First-principles data

N in fcc Rh (at the Σ3 (112)[1-10] STGB), interstitial solute, 1.41×10¹⁴ atoms/cm²; PBEsol + Landauer transport (remark: the same calculation in r2SCAN missed its lab check on pure metals' clean boundaries; may not be converged); change in specific resistance relative to the clean grain boundary: -0.013 fΩ m²; specific resistance: 0.372 fΩ m²; mean reflection coefficient for electrons: 46.1 %; Landauer G/A: 1.238 ×10¹⁵ S/m²
fcc Ir Σ5 (210)[001] symmetric tilt grain boundary with Ta segregant, substitutional at Ir site, 6.05 solute atoms/nm²; LAK + Landauer transport (remark: the same calculation in r2SCAN missed its lab check on pure metals' clean boundaries; may not be converged); change in specific resistance relative to the clean grain boundary: 0.769 fΩ m²; specific resistance: 1.25 fΩ m²; mean reflection coefficient for electrons: 71.7 %; Landauer G/A: 0.5717 ×10¹⁵ S/m²
O in the asymmetric (9 -5 -4 -3)/(-3 8 -5 -7) boundary of a 77°-misoriented hcp Ru bicrystal, most stable arrangement found, 8.69 solute atoms per nm²; PBEsol + Landauer transport (remark: the same calculation in r2SCAN missed its lab check on pure metals' clean boundaries; the solute changed the boundary's structure; a lower structure may exist); change in specific resistance relative to the clean grain boundary: 0.286 fΩ m²; specific resistance: 0.992 fΩ m²; average electron reflection coefficient, incident from the (9 -5 -4 -3) grain: 59.6 %; average electron reflection coefficient, incident from the (-3 8 -5 -7) grain: 62.6 %; Landauer G/A: 0.6162 ×10¹⁵ S/m²
Ni-decorated Σ7(321)/[-111] STGB in bcc-W, substitutional at W site, 2.66 solute atoms/nm²; PBEsol with spin–orbit coupling + Landauer transport (remark: the same calculation in r2SCAN missed its lab check on pure metals' clean boundaries; the solute changed the boundary's structure; may not be converged); change in specific resistance relative to the clean grain boundary: 0.27 fΩ m²; specific resistance: 1.55 fΩ m²; mean reflection coefficient for electrons: 54.7 %; Landauer G/A: 0.3518 ×10¹⁵ S/m²
oxygen incorporated interstitially at the asymmetric Σ75 (3 -4 0)/(2 -11 10) interface between CsCl-type RuAl grains misoriented by 52.2°, stability rank 3 (of 127 sites, from the most stable down) by ML interatomic potential, 0.75 solute atoms per nm² of area; PBEsol + Landauer transport (remark: the same calculation in r2SCAN missed its lab check on pure metals' clean boundaries); change in specific resistance relative to the clean grain boundary: 0.11 fΩ m²; specific resistance: 1.39 fΩ m²; average electron reflection coefficient, incident from the (3 -4 0) grain: 65.4 %; average electron reflection coefficient, incident from the (2 -11 10) grain: 65.5 %; Landauer G/A: 0.4713 ×10¹⁵ S/m²
S at the Σ9 (111)/(-1-15)[1-10] asymmetric tilt grain boundary in fcc Cu, substitutional at Cu site, 3.01 solute atoms/nm²; PBEsol + Landauer transport (remark: the same calculation in r2SCAN missed its lab check on pure metals' clean boundaries; a lower structure may exist; may not be converged); change in specific resistance relative to the clean grain boundary: 0.218 fΩ m²; specific resistance: 0.361 fΩ m²; average electron reflection coefficient, incident from the (111) grain: 28.3 %; average electron reflection coefficient, incident from the (-1-15) grain: 29.5 %; Landauer G/A: 0.7989 ×10¹⁵ S/m²
asymmetric Σ51 (1 -4 0)/(-10 -2 7) grain boundary (48.9°) in bcc Mo with an interstitial O atom, stability rank 102 (of 121 sites, from the most stable down) by ML interatomic potential, 0.81 solute atoms per nm² of area; LAK + Landauer transport (remark: the same calculation in r2SCAN missed its lab check on pure metals' clean boundaries); change in specific resistance relative to the clean grain boundary: 0.056 fΩ m²; specific resistance: 1.12 fΩ m²; average electron reflection coefficient, incident from the (1 -4 0) grain: 57.7 %; average electron reflection coefficient, incident from the (-10 -2 7) grain: 55.7 %; Landauer G/A: 0.5055 ×10¹⁵ S/m²
Mn substituting for Al at the (211) twin boundary in θ-CuAl2, solute coverage 1.36 atoms/nm²; PBEsol + Landauer transport (remark: the same calculation in r2SCAN missed its lab check on pure metals' clean boundaries; may include another fault beside the boundary; what a magnetic solute adds depends strongly on the functional; may not be converged); change in specific resistance relative to the clean grain boundary: 0.127 fΩ m²; specific resistance: 0.994 fΩ m²; mean reflection coefficient for electrons: 49.5 %; Landauer G/A: 0.4983 ×10¹⁵ S/m²
substitutional W on Ti sites at the (113) twin boundary in C54 TiSi2, 1.4 solute atoms per square nanometre, a-axis shortest, c-axis longest; r²SCAN + Landauer transport (remark: this method missed its lab check on pure metals' clean boundaries; the solute hardly binds there; the solute's site lies off the boundary plane; may not be converged); change in specific resistance relative to the clean grain boundary: 0.25 fΩ m²; specific resistance: 1.92 fΩ m²; mean reflection coefficient for electrons: 53.5 %; Landauer G/A: 0.2792 ×10¹⁵ S/m²
Mn substituting for Ni at the Σ3 (111)[1-10] symmetric tilt grain boundary in CsCl-type NiAl, solute coverage 1.76 atoms/nm²; PBEsol + Landauer transport (remark: the same calculation in r2SCAN missed its lab check on pure metals' clean boundaries; what a magnetic solute adds depends strongly on the functional; may not be converged); change in specific resistance relative to the clean grain boundary: 0.3 fΩ m²; specific resistance: 0.979 fΩ m²; mean reflection coefficient for electrons: 51.5 %; Landauer G/A: 0.5261 ×10¹⁵ S/m²
Sc substituting for Al at the asymmetric 35.4° grain boundary (1 -4 1)/(-11 -4 5) (Σ27) in L12 Al3Sc, energetically preferred among the arrangements tried, N_antisite/A = 3.76 nm⁻²; PBEsol + Landauer transport (remark: the same calculation in r2SCAN missed its lab check on pure metals' clean boundaries; includes any change in the boundary's own structure); change in specific resistance relative to the clean grain boundary: 0.33 fΩ m²
MnP-type NiSi (101) twin boundary with Cl in place of Si, solute coverage 0.99 atoms/nm²; r²SCAN + Landauer transport (remark: this method missed its lab check on pure metals' clean boundaries; a lower structure may exist; may not be converged); change in specific resistance relative to the clean grain boundary: 0.43 fΩ m²; specific resistance: 2.11 fΩ m²; mean reflection coefficient for electrons: 56.8 %; Landauer G/A: 0.2694 ×10¹⁵ S/m²
Cu at the (221)[1-10] Σ9 STGB of fcc Al, interstitial solute, 4.18×10¹⁴ atoms/cm²; PBEsol + Landauer transport (remark: the same calculation in r2SCAN missed its lab check on pure metals' clean boundaries; the solute changed the boundary's structure; may not be converged); change in specific resistance relative to the clean grain boundary: 0.029 fΩ m²; specific resistance: 0.375 fΩ m²; mean reflection coefficient for electrons: 35.4 %; Landauer G/A: 0.9437 ×10¹⁵ S/m²